First-principles data

We ran HISS on S on Si's site near the interface of SiO2 on Si(001) (model 3) (3.7 Å deep in Si, measured from interface 1) (remark: one site in one model; shallow levels aren't counted) and found that its equilibrium trap charge state with E_F at E_v of Si is 1 e and its equilibrium charge state at E_F = E_C in Si is 0.00 e.
We ran HSE06 on a V_O–F complex near the Si(001)/Si4O5N2 interface (z = 1.5 Å into amorphous Si4O5N2, with z = 0 at interface 1) (remark: one site in one model; shallow levels aren't counted; the passivant doesn't stay bonded at the defect) and found that its equilibrium trap charge state with E_F at E_v of Si is 1 e and its equilibrium charge state at E_F = E_C in Si is -1 e.